Simulation summary

Task: estimate the ωB97X-D3(BJ) result for gaseous MoF5(NiPr2) (name: (diisopropylamido)pentafluoromolybdenum).
Answer: Hirshfeld charge of the molybdenum atom 1.02 e, least positive Hirshfeld charge at a single F center -0.26 e, maximum Hirshfeld partial charge among the F atoms -0.21 e and Hirshfeld fragment charge, NiPr₂ 0.14 e

Task: estimate the ωB97X-D3(BJ) result for gaseous MoCl5(OSiMe3) (name: pentachloro(trimethylsiloxo)molybdenum).
Answer: Hirshfeld charge of the molybdenum atom 0.79 e, least positive Hirshfeld charge at a single Cl center -0.18 e, maximum Hirshfeld partial charge among the Cl atoms -0.15 e and Hirshfeld partial charge on OSiMe3 0.05 e